Simulation summary

## diamond cubic Si (space group Fd-3m, #227), (001) surface plane, 8.2 Å slab, dangling bonds saturated with H
MACE-MPA-0 (machine-learned potential) results
surface energy relative to the bulk and H2 molecules: 0.541 J/m²

## SnSi (space group Pmma), (100) surface, 8.6 Å film, hydrogen-capped
PET-OMAD-S (machine-learned potential) results
surface energy relative to the bulk and H2 molecules: 0.263 J/m²